First-principles data

We ran r2SCAN+rVV10 on Ge2H6 adsorbed on dried a-SiO2 with strained, exposed Si sites and 1.4 free OH/nm² (in-plane cell area 1.45 nm²) (remark: not checked against measurements; one patch of a glass that a learned potential made; the slab has a lower form) and found that its molecular adsorption energy (negative if bound) is -0.52 eV.